Formula & Symmetry & Method & Remark & Result \\
\hline
tetragonal Fe$_6$Cu$_3$PdMn$_2$ & No. 123 & PBEsol & doubtful & volumetric mass density 9.076 g/cm3; ⟨d$_{NN}$⟩ 2.477 Å; a 2.521 Å; lattice constant c 21.37 Å; average Mn-site bond length (12 nearest neighbors) 2.464 Å \\
orthorhombic Zr$_3$Ta$_5$N$_8$ & No. 38 & r2SCAN & - & volumetric mass density 12.09 g/cm3; ⟨d$_{NN}$⟩ 2.217 Å; a 5.558 Å; b-axis length 6.065 Å; lattice constant c 10.51 Å; average Zr-site bond length (6 nearest neighbors) 2.251 Å \\